Formula & Space group & System & Theory & Remark & Result \\
\hline
InGaZnO4 & P2/m & Hf(In)–O(i) complex, Ga and Zn ordered in rows, charge 0, spin 1/2, on the In site with 6 O at a mean 2.19 Å, about Cs symmetry, nucleus: In with 6 O at 2.08 to 2.31 Å, 2.08 Å from the atom with the most spin, mean of 2 alike & HSE & this charge is never the stable one; the isotropic part lacks core polarization & principal ¹¹⁵In hyperfine value (smallest in size) -92.2 MHz; principal ¹¹⁵In hyperfine value (middle in size) -93.2 MHz; principal ¹¹⁵In hyperfine value (largest in size) -96.6 MHz \\
Hf in place of Al at the 180° domain wall on (10-10) in wurtzite AlN & - & the zigzag inversion boundary IDB*, at -2% biaxial strain across the polar axis, charge +1, one defect per 92 Å² of wall, wall moving held flat & PBEsol on r2SCAN+rVV10 geometries & not checked against measurements; uncorrected for its images' field, which can attract the wall & barrier for the wall to step through the defect (easier direction) 3.247 eV; barrier for the wall to step through the defect (harder direction) 3.368 eV; highest overall climb for the wall to pass the defect (easier direction) 3.625 eV; highest overall climb for the wall to pass the defect (harder direction) 3.638 eV \\
atomic B adsorbed on Ru(0001) & - & - & RPBE//rev-vdW-DF2 & the same calculation in rev-vdW-DF2 missed its lab check & formation energy (against BH3(g) and H2(g)) -0.88 eV \\
bare AlN(11-20) surface & - & reaction Si (adatom) + Al (top layer) → Si (top layer) + Al (adatom) (an adatom's exchange into the top layer), 1.07 nm² cell & HSE06-D3(BJ)//r2SCAN+rVV10 & not checked against measurements & reaction energy -0.46 eV \\
Mo(110) (clean surface) & - & surface Mo atom (bonded to 10 Mo, and to C of the adsorbate; level with the adsorbate-free surface's top heavy atom; one of 3 alike) beside the adsorbed product of the step AlMe3 → AlMe2* + Me*, coverage 0.89 per nm² & r2SCAN ΔSCF on r2SCAN+rVV10 geometries & its lab check passed, but had no case like this; the product may have lower forms & core-level Mo 3d5/2 binding energy (from the Fermi level, calibrated to one measured line) 227.72 eV; core-level Mo 3d5/2 binding-energy shift (relative to the substrate's own line) -0.17 eV; initial-state part of the Mo 3d5/2 shift (relative to the substrate's own line) -0.03 eV; final-state (screening) part of the Mo 3d5/2 shift (relative to the substrate's own line) -0.14 eV \\
oxidative attack of aqueous HO2⁻ on the Ge–Si bond of the Ge(SiH3)(OH)2–SiH3 cluster model of SiGe & - & 3 further explicit waters, etchant at 1 mol/L, multistep oxidation & ωB97M-V/C-PCM//B3LYP-D4 & this method missed its lab check; no saddle was found, so a constrained structure stands in for it & Gibbs energy of the first transition state relative to the separated reactants (Ge-O forms, 25 °C) 19.9 kJ/mol \\
gas-phase ion-pair formation e⁻ + As(vinyl)2 → As(vinyl)⁻ + C2H3⁺ + e⁻ & - & - & B2GP-PLYP-D3(BJ)//ωB97X-D3(BJ) & not checked against measurements & thermochemical threshold energy at 0 K 10.60 eV \\
clean AlAs(110) & - & reaction AsH2C(CH3)3(g) → AsHC(CH3)3* + H* (dissociative adsorption; AsHC(CH3)3 goes to the Al atom and H to the As atom) at two bonded surface atoms (bare Al and bare As), 1.36 nm² cell & RPBE//r2SCAN+rVV10 & not checked against measurements & adsorption energy before reaction (negative if bound) -0.29 eV; reaction energy (from the separated reactants to the product) 0.04 eV \\
interstitial hydrogen near the interface between amorphous Al2O3 and the underlying amorphous InGaZnO4 & - & 2.1 Å into the amorphous InGaZnO4 from interface 1, bonded to 1 O at charge +1, bonded to 1 Zn at charge -1 & HSE & one site in one model & net spin moment (charge state +1) 0.00 μB; length of the H atom's shortest bond, to O (charge state +1) 0.968 Å; intrinsic atomic orbital (IAO) charge of the H atom (charge state +1) 0.38 e \\
amorphous SiO2 with a surface OH density of 4.1 nm⁻² & - & band of the rock of CH3 bonded to C (mixed with the C-C stretch of CH3 bonded to C; rock of CH3 bonded to N; the lower in wavenumber of 2 such; 2 modes per cell) at the reacting site after the step O-H* + O-Hf(NEtMe)3* → (O)2Hf(NEtMe)2* + HNEtMe (earlier: Hf(NEtMe)4 binds at O-H and loses NEtMe as HNEtMe), 1.5 nm² cell & GGA-PBEsol & not checked against measurements; one small patch, and a learned potential made the glass; the product may have lower forms; rough, from few k-points & infrared intensity (per cell, summed over both in-plane directions) 64 km/mol \\
Cl_O substitution in the W(110)/amorphous HfO2/W(110) sandwich containing 6.2 extra O per nm² & - & 1.6 Å from the electrode's outer plane at interface 1, at a site bonded to 1 Hf + 2 W, 8.8×10¹³ per cm² & LAK & one site in one model; includes a wider rearrangement of the stack; only its sign was checked against measurements & shift of the electron barrier (positive if the effective work function rises) -0.12 eV \\
a-InZnO (In:Zn = 1:5) & - & Zn atom (bonded to 4 O; to 5 O without the defect; 3.83 Å from the defect) at an O vacancy holding one H (charge +1; as H on metal; the missing O was bonded to 1 In and 4 Zn; nearest metals Zn at 1.8 Å, Zn at 2.2 Å, In at 2.2 Å, Zn at 2.6 Å and Zn at 2.7 Å) & HSE06 on r2SCAN geometries & such values missed their lab check; a learned potential made the glass & quadrupole coupling C_Q of ⁶⁷Zn -19.2 MHz \\
the gas-phase dissociation 1,3-C4F6⁻ → CF2CFCCF2⁻ + F & - & parent molecule: hexafluoro-1,3-butadiene & ωB97M-V//ωB97X-D3(BJ) & not checked against measurements & dissociation energy at 0 K 2.58 eV \\
intermediate in the gas-phase formation of InH(CH3)2 and Al(CH3)3 from In(CH3)3 and AlH(CH3)2 via ligand exchange & - & singlet, with both the old and the new bonds & ωB97M-V//ωB97X-D3(BJ) & not checked against measurements & enthalpy at 298 K relative to the separated reactants -100.5 kJ/mol \\
conversion of the SiCl3OC(CH3)(CHC(CH3)(O)) adsorbate to acetylacetonate and SiCl3 adspecies at the Ru/Si-terminated (110) surface of the CsCl-type phase of RuSi & - & acac: acetylacetonate & harmonic transition-state theory on rev-vdW-DF2 & this method missed its lab check on barriers; a lower, chelated state may have been missed; DFT didn't follow the whole path & log10 of the forward rate constant in s⁻¹ (200 °C) 5.5; log10 of the forward rate constant in s⁻¹ (300 °C) 6.7; log10 of the forward rate constant in s⁻¹ (400 °C) 7.6 \\
the gas-phase ion-pair formation e⁻ + ReO3F → ReO2F⁺ + O⁻ + e⁻ & - & - & B2GP-PLYP-D3(BJ)//ωB97X-D3(BJ) & not checked against measurements & thermochemical threshold energy at 0 K 14.94 eV \\
alpha-Al2O3 & - & Ag(Al), charge -2, Ag relaxed off the site, no free-carrier scattering, 1e20 defects/cm³, averaged over directions & PBEsol (partly with r2SCAN force constants) + T-matrix and Boltzmann transport & the same calculation in r2SCAN missed its lab check on dopants that give free carriers; the defect's scattering is probably a little low; may not be converged in the phonon mesh & lattice thermal conductivity at 300 K (free paths limited by boundaries to 20 nm) 10.0 W/(m K); lattice thermal conductivity at 300 K (free paths limited by boundaries to 100 nm) 14.9 W/(m K); lattice thermal conductivity at 300 K (free paths limited by boundaries to 1000 nm) 20.2 W/(m K) \\
isolated neutral Kr–Xe diatomic system & - & lowest electronic state found, positive if the Xe end is positive & scalar-relativistic r2SCAN & - & dipole moment (0.3 Å apart) -1.98 D; dipole moment (0.35 Å apart) -2.78 D; dipole moment (0.4 Å apart) -1.45 D; dipole moment (0.45 Å apart) 0.35 D; dipole moment (0.5 Å apart) -0.27 D; dipole moment (0.6 Å apart) -1.23 D \\
H3O⁺-promoted hydrolysis of the Si–O bond of the SiGe oxide model cluster Si(OH)3-OGe(OH)3 in water & - & 3 further explicit waters, etchant at 1 mol/L, associative path & PBE0-D3(BJ)/SMD//B3LYP-D4 & this method missed its lab check; the change with temperature is unreliable; probably too high, as the hydronium must stay beside the bond & log10 of the Eyring rate per bond in s⁻¹ (80 °C, 1 mol/L of etchant) -1.7; log10 of the Eyring rate per bond in s⁻¹ (160 °C, 1 mol/L of etchant) -1.2 \\
formation of F⁺ and HfH2F by cleavage of the rearranged molecular ion HfH2F2⁺ in the gas phase & - & - & ωB97M-V//ωB97X-D3(BJ) & not checked against measurements; a structure keeps a stray imaginary mode & dissociation energy at 0 K 15.26 eV \\
NH2/NH-terminated β-Si3N4(0001) (6.0 NH2/nm², 6.0 NH/nm²) & - & etch step (*N)2(*NH)SiH + H2O(g) → (*N)2(*NH)Si(OH) + H2(g) (H2O replacing H), 1.50 nm² cell & transition-state theory on rev-vdW-DF2//r2SCAN+rVV10 & r2SCAN+rVV10 missed its lab check on barriers & log10 of the rate of crossing the barrier in s⁻¹ (from the gas at 1 Torr, per free site, 25 °C) -22.3; log10 of the rate of crossing the barrier in s⁻¹ (from the gas at 1 Torr, per free site, 250 °C) -11.8; log10 of the rate of crossing the barrier in s⁻¹ (from the gas at 1 Torr, per free site, 600 °C) -6.0; log10 of the rate constant of crossing the barrier in s⁻¹ (from the adsorbed state, 25 °C) -19.6; log10 of the rate constant of crossing the barrier in s⁻¹ (from the adsorbed state, 250 °C) -5.6; log10 of the rate constant of crossing the barrier in s⁻¹ (from the adsorbed state, 600 °C) 1.8 \\
TaReSi & Ima2 & r2SCAN structure, axes c < a < b & LAK & - & product ρλ of resistivity and mean free path (constant mean free path, along a) 50.5 ×10⁻¹⁶ Ω m²; product ρλ of resistivity and mean free path (constant mean free path, along b) 42.1 ×10⁻¹⁶ Ω m²; product ρλ of resistivity and mean free path (constant mean free path, along c) 67.1 ×10⁻¹⁶ Ω m²; product ρλ of resistivity and mean free path (constant mean free path, from the conductivity's mean over directions) 51.3 ×10⁻¹⁶ Ω m² \\
the reaction Al(N(CH3)2)2* → Al(N(CH3)2)* + N(CH3)2* on Al/Ir-terminated IrAl(110) & - & - & r2SCAN+rVV10//rev-vdW-DF2 & this method puts whole depositions too far uphill & reaction energy (each species adsorbed separately) 0.43 eV \\
5-layer stack of WSe2 in AbA BcB CaC BcB CaC stacking & - & sites lettered from the bottom, anions in capitals & r2SCAN+rVV10 & not checked against measurements & mean electrostatic potential at layer 2's atoms minus layer 1's (from the bottom) -40.3 mV; electron transfer upward from layer 1 to layer 2 1.35 ×10¹² cm⁻²; mean electrostatic potential at layer 3's atoms minus layer 2's (from the bottom) -47.4 mV; electron transfer upward from layer 2 to layer 3 1.46 ×10¹² cm⁻²; mean electrostatic potential at layer 4's atoms minus layer 3's (from the bottom) 46.2 mV; electron transfer upward from layer 3 to layer 4 -1.48 ×10¹² cm⁻² \\
amorphous HfO2 with 6.7 OH per nm² & - & reaction O-H* + SiMe(NMe2)3 → O-SiMe(NMe2)2* + HNMe2 (SiMe(NMe2)3 = tris(dimethylamino)(methyl)silane), 1.19 nm² cell & r2SCAN+rVV10 & this method missed its lab check on barriers; one patch of a glass that a learned potential made & activation barrier (from the adsorbed state) 1.09 eV; transition-state energy (relative to the separated reactants) -0.16 eV \\
gaseous RuBr(CO)2⁻ & - & singlet, anion of: bromodicarbonylruthenium & ωB97X-D3(BJ) & - & Ru-Br distance 2.476 Å; Ru-C distance (center to ligand) 1.784 Å; smallest Br-Ru-C angle 138 degrees; largest Br-Ru-C angle 139 degrees; C-Ru-C angle 83 degrees \\
antipolar orthorhombic (Pbca) ZrO2 with Ge on 12.5% of the cation sites, with the dopants clustered on neighbouring sites & - & stress-free, Zr28Ge4O64 cell & GGA-PBEsol & not checked against measurements & energy relative to the polar Pca21 phase 56.4 meV per formula unit \\
RuAl & Pm-3m & substrate-free layer, 1.05 nm thick, parallel to the (110) plane, 5 atomic layers, with 7.9 N atoms/nm² adsorbed in an ordered layer on the top face, 300 K, current along [1-10] & RPBE on rescaled r2SCAN geometries & not checked against measurements; functionals differ widely on its moments & ballistic conductance per width 7.39 G₀/nm; ballistic conductance per cross-sectional area 0.536 ×10¹⁵ S/m²; ratio to the bulk's ballistic conductance per area 0.404; ratio to the bulk's conductivity (at the same constant relaxation time) 0.196; ratio to the clean film's ballistic conductance (along the same crystal direction) 0.591 \\
gas-phase negative ion formation via e⁻ + SiF2Br → SiFBr⁻ + F & - & - & ωB97M-V//ωB97X-D3(BJ) & not checked against measurements & thermochemical threshold energy at 0 K 3.59 eV \\
gas-phase dissociative electron attachment e⁻ + InMe3(NCMe) → InMe2(NCMe)⁻ (as loosely held pieces) + CH3 & - & NCMe: acetonitrile & B2GP-PLYP-D3(BJ)//ωB97X-D3(BJ) & not checked against measurements & thermochemical threshold energy at 0 K 1.47 eV \\
O_i in a-In-Ga-Zn-O (In:Ga:Zn = 4:1:1) & - & charge 0, as a peroxide ion, with O bonded to Ga at 1.89 Å, In at 2.26 Å, and O bonded to Zn at 1.98 Å, In at 2.21 Å, Ga at 2.21 Å & r²SCAN & a learned potential made the glass & O-O bond length 1.500 Å; highest harmonic wavenumber of the defect's atoms, with the host held 866 cm-1; mean Bader charge of that O -0.72 e \\
HF + Si(OH)3(OSiF3) reaction yielding SiF3(OH) + SiF(OH)3 in water & - & undissociated molecules at 1 mol/L in pure water, no explicit solvent & LC-ωPBE-D3(BJ)/SMD//B3LYP-D4 & checked against only a few measurements; the continuum hydrates HF too weakly & Gibbs energy of reaction at 25 °C -32.0 kJ/mol \\